Computed values

SiH2(NEt2)2 adsorbed on bare bixbyite In2O3(111), coverage 0.56 per nm², intact by r2SCAN+rVV10 (remark: not checked against measurements; at best metastable, as a reacted form is lower in r2SCAN+rVV10) => adsorption energy (negative if bound) -2.18 eV
amorphous InGaZnO<sub>4</sub> with a surface OH density of 6.9 nm⁻², band of the O-H stretch of hydrogen-bonded OH bonded to Ga and In (one mode per cell) at the reacting site after the step O-H* + O-MoO2Cl* → (O)2MoO2* + HCl (earlier: MoO2Cl2 binds at O-H and loses Cl as HCl), slab model with a cell area of 1.2 nm² by rev-vdW-DF2 (remark: not checked against measurements; one small patch, and a learned potential made the glass; the product may have lower forms) => infrared intensity (per cell, field normal to the surface) 46 km/mol
[Rh(NH<sub>3</sub>)<sub>2</sub>(H<sub>2</sub>O)<sub>4</sub>]³⁺ in aqueous solution, singlet state, octahedral geometry by ωB97M-V/SMD//B3LYP-D4 with no outer waters => intrinsic atomic orbital charge on Rh 1.34 e, mean intrinsic atomic orbital charge per ammonia ligand 0.39 e, mean intrinsic atomic orbital charge per water ligand 0.22 e, intrinsic atomic orbital charge on the most positive H 0.455 e
magnesium oxide (MgO), substitutional Nb on the Mg site (Nb<sub>Mg</sub>), charge 0, spin 3/2, about Oh symmetry, nucleus: Nb with 6 O at 2.21 Å, part of the defect and with the most spin by PBEsol on HSE06 geometries => net spin on the atom (in its Voronoi cell) 2.084 electrons
sulfur-substituted ZnO in the wurtzite structure at an anion-site concentration of 2.08%, zero stress, Zn<sub>48</sub>O<sub>47</sub>S supercell, homogeneous polarization switching via the layered hexagonal phase by r2SCAN (remark: not checked against measurements) => switching barrier 126.8 meV per formula unit, energy of the reversed state relative to the start, with the dopants left in place 0.0 meV per formula unit, spontaneous polarization (half the charge switched along c) 84.4 μC/cm²
monoclinic HfO2 in P21/c, Ba on Hf's site next to Ta on Hf's site, net spin 1 μB at charge +2 and 0 μB at charge +1 by HSE06 + one-dimensional multiphonon theory (remark: the host also self-traps holes; from an extrapolated curve; such values missed their lab check badly, and real capture can be far faster) => direct multiphonon capture cross-section at 300 K (hole capture at charge +1) 1.3e-17 cm², direct multiphonon capture cross-section at 150 K (hole capture at charge +1) 6.8e-19 cm², direct multiphonon capture cross-section at 450 K (hole capture at charge +1) 5.3e-17 cm², direct multiphonon capture coefficient at 300 K (hole capture at charge +1) 8.5e-11 cm³/s, activation energy of the capture cross-section near 300 K (hole capture at charge +1) 0.10 eV
Al<sub>0.75</sub>Sc<sub>0.25</sub>N in the layered hexagonal phase constrained to stay flat, with As replacing 8.33% of the anions, zero stress, one Al<sub>36</sub>Sc<sub>12</sub>N<sub>44</sub>As<sub>4</sub> special quasirandom structure (SQS) by r2SCAN+rVV10 => effective coordination number of As 4.6, mean bond length of As 2.394 Å
amorphous In-Ga-Zn oxide (In:Ga:Zn = 1:4:1), Ga atom (bonded to 4 O at 1.83 to 1.88 Å), defect-free, quenched sample 8 by r2SCAN with semicore states (remark: such values missed their lab check; a learned potential made the glass) => quadrupole coupling C_Q of ⁷¹Ga -18.5 MHz
ordered Hf<sub>0.5</sub>Zr<sub>0.5</sub>O<sub>2</sub> in Pc, substitutional Pt on the Hf site (Pt<sub>Hf</sub>), polar orthorhombic phase, Hf and Zr in alternate (001) planes, charge -3, spin 1/2, about C1 symmetry, nucleus: O with 2 Zr at 2.05 to 2.19 Å and 1 Hf at 2.15 Å, 2.64 Å from the atom with the most spin by HSE06 (remark: this charge is never the stable one) => isotropic ¹⁷O hyperfine coupling a -38.2 MHz, axial ¹⁷O hyperfine coupling b (A∥ = a + 2b) -14.3 MHz, net spin on the atom (in its Voronoi cell) 0.096 electrons, net s spin on the atom (in its PAW sphere) 0.005 electrons, net p spin on the atom (in its PAW sphere) 0.070 electrons
non-crystalline SiO<sub>2</sub> with 4.1 F atoms per square nanometre, etch step (*O)SiF3 + CF3(g) → *O• + SiF3(CF3)(g) (CF3• breaking the last Si-O back bond, from the Si side; once the site has reacted with 1 HF), one Si at the site coordinated before the step to F at 1.56, 1.56 and 1.57 Å and O at 1.60 Å, 1.45 nm² simulation cell by HSE06-D3(BJ)//r2SCAN+rVV10 (remark: this method missed its lab check on barriers; one patch of a glass that a learned potential made; one site of one small amorphous model; semilocal DFT tends to lower or remove radicals' barriers; the surface is metastable, as it has a lower form) => activation barrier (from the adsorbed state) 2.95 eV, transition-state energy (relative to the separated reactants) 2.70 eV, reverse barrier (from the adsorbed products) 0.28 eV, overall barrier (largest rise from any state to a later one, desorption included) 2.95 eV
reaction Mo(CH2CHCH2)Cp(CO)2* → Mo(CH2CHCH2)Cp(CO)* + CO* on Mo(110) precovered with 9.1 CO per nm², periodic surface cell of 1.75 square nanometres by rev-vdW-DF2 (remark: this method missed its lab check on clean surfaces' barriers; any barrier to entering the layer is left out) => energy of the transition state relative to the gas-phase reactant -1.45 eV
Si-containing Σ = 17 (530)[001] symmetrical tilt boundary in BCC W, interstitial segregant, 3.42 atoms/nm² of boundary by PBEsol with spin–orbit coupling + Landauer transport (remark: the same calculation in r2SCAN missed its lab check on pure metals' clean boundaries; the solute changed the boundary's structure; the functionals differ widely on the added resistance; may not be converged) => specific resistance added to the clean boundary's 0.080 fΩ m², specific resistance 1.70 fΩ m², mean electron reflection probability 57.1 %, Landauer conductance per area 0.3357 ×10¹⁵ S/m²
Nb on Ta's site in amorphous Ru37Ta37N26, mean over sites by RPBE on r2SCAN geometries (remark: not checked against measurements; a learned potential made the glass; only 2 sites gave a value; sites were chosen for an easy hop of the host's atom) => binding energy to a neighbouring Ta vacancy (positive if they attract) -0.06 eV, barrier to hop into a neighbouring Ta vacancy 1.42 eV, activation energy of the vacancy hop relative to Ta's own (barrier difference less binding) -0.02 eV
dissociation of adsorbed SiH<sub>4</sub> into adsorbed SiH<sub>3</sub> and H on the F-covered, Si-terminated Mo<sub>3</sub>Si(110) surface (17.7 F nm⁻²), periodic surface cell of 1.35 square nanometres by optB88-vdW//rev-vdW-DF2 (remark: the same calculation in rev-vdW-DF2 missed its lab check on clean surfaces' barriers; the surface itself rearranges; the layer rearranges into a higher form than its reference, and a lower one may exist; the barrier may be too high, as the path starts above the reactants' lowest state) => reverse activation barrier from the separately adsorbed products 0.64 eV
adsorbate-free Co(0001) surface, ordered monolayer of the phosphonic acid C18H39O3P (R-PO(OH)2 → RPO3* + H2, R = octadecyl), 3.17 molecules/nm², 1 per cell by rev-vdW-DF2 (remark: not checked against measurements; uncertain by about 0.2 μB) => change in the ferromagnetic slab's spin moment on coating 0.3 μB per molecule
Si DB with Si_2O backbonding near the Al<sub>2</sub>O<sub>3</sub>/Si(001) interface, 0.6 Å into the Si from interface 2, the lower (001) face of Si against Al2O3, total charge 0, reaction: Si-F + H2O → Si-OH + HF by r2SCAN + transition-state theory with a kT/h prefactor (remark: one path at one site in one model; an end point may not be fully relaxed; not checked against measurements) => log10 of the zero-point-corrected forward rate per second (at 125 °C) -11.4, log10 of the zero-point-corrected forward rate per second (at 400 °C) -1.2
amorphous In-Ga-Zn oxide (In:Ga:Zn = 2:3:1), O atom (bonded to 2 In and 2 Ga; 3.12 Å from the defect) at an O vacancy holding one H (charge +1; as H on metal; the missing O was bonded to 2 Ga and 1 Zn; nearest metals Ga at 1.7 Å, Ga at 1.7 Å, Zn at 2.6 Å, Ga at 3.5 Å and Zn at 3.5 Å) by LAK on r2SCAN geometries (remark: such values missed their lab check; a learned potential made the glass; includes a lasting rearrangement of the glass) => quadrupole coupling C_Q of ¹⁷O 2.98 MHz
P-on-In defect near the interface of Al<sub>2</sub>O<sub>3</sub> on an In-terminated InP(001) substrate, 0.9 Å into the InP from interface 1, the upper cation-terminated (001) face of InP against Al2O3, at a site bonded to 2 O + 2 P, Fermi level at the VBM of InP, against black P and tetragonal In by HSE06 (remark: one site in one model; a charge may be bound only by the small cell; a hybrid's energy for a metal is a doubtful reference; not checked against measurements) => formation energy (charge +1) -0.23 eV
aqueous cleavage of the Si-Si bond of SiH(OSiH3)2-SiH3 (a cluster model of silicon's native oxide) by acid hydrolysis with H3O⁺, 3 extra explicit H2O, [etchant] = 1 M, direct route, no adduct by PBE0-D3(BJ)/SMD//B3LYP-D4 (remark: this method missed its lab check; the change with temperature is unreliable; probably too high, as the hydronium must stay beside the bond) => log10 of the Eyring rate per bond in s⁻¹ (80 °C, 1 mol/L of etchant) -12.3, log10 of the Eyring rate per bond in s⁻¹ (160 °C, 1 mol/L of etchant) -9.6
substitutional indium (In_Al) near the interface in an amorphous Al<sub>2</sub>O<sub>3</sub>-on-In<sub>3</sub>GaZn<sub>2</sub>O<sub>8</sub> stack, both layers amorphous, site in the amorphous Al<sub>2</sub>O<sub>3</sub> film, 2.0 Å off interface 2, CN = 4 (O) by TASK (remark: one site in one model; shallow levels aren't counted) => stable charge across the gap of amorphous In3GaZn2O8 0.00 e
amorphous Si3N4 with 4.3 F and 4.3 NH per nm², intact adsorbed aniline, coverage 0.86 per nm² by r2SCAN on r2SCAN+rVV10 geometries (remark: one small patch, and a learned potential made the glass; the surface is metastable, as it has a lower form) => shift of the vacuum level by the adsorbate (relative to the adsorbate-free surface) -0.63 eV
dimerized Si(100) (2×1) with a monolayer of H, one on each dimer atom, surface Si atom (bonded to 3 Si, and to Zr of the adsorbate; 0.2 Å above the adsorbate-free surface's top heavy atom) beside the adsorbed product of the step Si-H* + ZrCp(NMe2)3 → Si-Zr(C5H5)(NMe2)2* + HNMe2, adsorption density 0.85 nm⁻² by r2SCAN ΔSCF on r2SCAN+rVV10 geometries (remark: its lab check passed, but had no case like this; the product may have lower forms) => core-level Si 2p3/2 binding energy (from the vacuum level of the adsorbate-free surface, calibrated to one measured line) 103.49 eV, core-level Si 2p3/2 binding-energy shift (relative to the substrate's own line) -0.36 eV, initial-state part of the Si 2p3/2 shift (relative to the substrate's own line) -0.36 eV, final-state (screening) part of the Si 2p3/2 shift (relative to the substrate's own line) 0.00 eV
reaction Ru(hfac)2(CO)2* + O* → Ru(CF3C(O)CC(CF3)O)(hfac)(CO)2* + OH* on Ru(0001) precovered with 5.0 O per nm², 1.59 nm² cell, hfac: hexafluoroacetylacetonate by harmonic transition-state theory on r2SCAN+rVV10//rev-vdW-DF2 (remark: the same calculation in rev-vdW-DF2 missed its lab check on clean surfaces' barriers; may be too fast, as any rise to the separated fragments isn't counted) => log10 of the forward rate constant in s⁻¹ (200 °C, per site at unit coverages) -8.1, log10 of the forward rate constant in s⁻¹ (300 °C, per site at unit coverages) -4.3, log10 of the forward rate constant in s⁻¹ (400 °C, per site at unit coverages) -1.7
carbon-depositing step CCH<sub>2</sub>CHCCCHCHC* → CH<sub>2</sub>CHCCCHCHC* + C* on the (100) face of iridium by r2SCAN+rVV10//rev-vdW-DF2 (remark: the same calculation in rev-vdW-DF2 missed its lab check) => activation barrier from the adsorbed reactant 1.72 eV